Computed values

Within r2SCAN+rVV10, SiF$_4$ [I$\bar{4}$3m] is found to have a formation enthalpy of -3.40 eV/atom.

CaLaNiFeO$_6$ [Pc] was studied in r2SCAN, where its formation enthalpy equals -2.39 eV/atom.

Within r2SCAN, In$_3$GaP$_4$ [I$\bar{4}$2m] is found to have a formation enthalpy of -0.40 eV/atom.

MgZnS$_2$ [R3m] was studied in r2SCAN, where its formation enthalpy equals -1.29 eV/atom.

RbK2Bi [Fm-3m, cubic] was studied in r2SCAN+rVV10, where its formation enthalpy equals -0.52 eV/atom.

PbBi [P$\bar{6}$m2] was studied in r2SCAN, where its formation enthalpy equals 0.09 eV/atom.

Within r2SCAN, LiMnSiO4 [P212121] is found to have a formation enthalpy of -2.55 eV/atom.

Within r2SCAN, face-centered cubic Pb is found to have a formation enthalpy of 0.00 eV/atom.